Compound & Case & Theory & Remark & Shortest N(adsorbate)-Ti(surface) bond length [angstrom] \\
\hline
SiMe3(NMe2) adsorbed on TiN(111), with a full layer of O in the places of the next N & coverage 1.08 per nm², intact & rev-vdW-DF2 & an idealized termination; a bond of the surface opens & 2.13 \\